Formula	Theory	Result
Te on S's site beside a vacancy of S in the same plane in free-standing monolayer 2H-MoS2	rev-vdW-DF2	thermodynamically stable charge state with the Fermi level at mid-gap 0.00 e
vacancy of In beside an adatom of H in free-standing monolayer InSe	dielectric-dependent range-separated hybrid r2SCAN	thermodynamically stable charge state with the Fermi level at mid-gap 0.00 e; highest stable charge state 2 e; lower end of the range of stable charges -2 e